Simulation summary

Calculations on the (010) surface of monoclinic Bi1 In4 [No. 12] (slab thickness = 7.0 Å) with PBEsol yield a density of states within about 0.2 eV of the Fermi level of 0.466 states/eV per atom.
With MACE-MPA-0 (machine-learned potential), we obtain for tetragonal Ag2 Ga1 S4 Sr1 [No. 121] an energy of formation of -0.8 eV per atom.
With PBEsol, we obtain for the (10-10) surface of trigonal Ba2 Sr7 [No. 164] (slab thickness = 11.6 Å) a work function of 2.5 eV.
Calculations on Rh2CoSe6 [C2/m] with HSE06 (remark: doubtful: it includes the strain energy of another functional's geometry) yield an energy of formation of -0.5 eV per atom.
Calculations on Mn substituting for Co in SrCo2C2 [I4/mmm] (1 in 10) with r²SCAN yield a density of states within about 0.4 eV of the Fermi level of 0.342 states/eV per atom.
Calculations on the (100) surface of orthorhombic Al2 As1 P1 [No. 29] (slab thickness = 13.6 Å) with PET-OMat-S (machine-learned potential) yield a surface energy of 0.6 J/m².
Calculations on Ta2PtPd4 [C2/m] with MACE-MPA-0 (machine-learned potential) yield a lowest optical phonon at the zone centre (negative if imaginary) of 92.44 cm⁻¹.
With r²SCAN+D3(BJ)-ATM, we obtain for chlorine at the sulfur position (Cl$_{\mathrm{S}}$) (4-fold site) in triclinic S4 Sc3 [No. 2] (1 out of 16) a substitution energy of 0.3 eV.
With HSE06, we obtain for the (100) surface of orthorhombic K1 P1 [No. 19] (slab thickness = 12.0 Å) (remark: doubtful: the gap is so narrow that the bands may be crossed or inverted) a calculated band gap of 0.1 eV.
With MN15-L, we obtain for Zr substituting for Nb (3-fold site) in Ba5Nb4O15 [P-3m1] (1 in 4) a net spin moment of the cell of 1 μB and a largest spin moment on one atom of 0.336 μB.
Calculations on the (010) surface of orthorhombic Mg1 Sn1 Sr1 [No. 62] (slab thickness = 4.9 Å) with mBEEF yield a surface energy of 0.7 J/m².
With HSE06, we obtain for phosphorus at the selenium position (P$_{\mathrm{Se}}$) (site 1 of 4) in rhombohedral Hg1 S1 Se4 Zn4 [No. 160] (1 out of 12) (remark: doubtful: the k-mesh, or the interpolation on it, may be too coarse) a calculated widest gap near the Fermi level of 1.284 eV.